AcOOH-mediated oxidation of the silicon model compound Si(SiH3)2(OH)–SiH3 at its Si–Si bond in water, 3 further explicit waters, etchant at 1 mol/L, multistep oxidation by LC-ωPBE-D3(BJ)/SMD//B3LYP-D4 (remark: this method missed its lab check) -> Gibbs free energy barrier at 25 °C (largest rise from the reactants or any preceding minimum) 104.7 kJ/mol, log10 of the pseudo-first-order Eyring rate constant per bond in s⁻¹ at 25 °C and 1 mol/L etchant -5.6